Calculated properties

| compound | symmetry | method | result |
|---|---|---|---|
| intermetallic Ru2CuZn | #99 | DFT (LDA) | formation energy 0.0 eV/atom |
| ordered BaZr0.5Ti0.5O3 | #225 | DFT-PBEsol | volume 13 Å³/atom |